formula  case  method  E_mix (reference: SnGeSe2 and SnGeTe2 sheets of the same type) [meV per atom]
ordered Sn0.5Ge0.5Te0.75Se0.25  2D sheet  GGA-PBE  15.03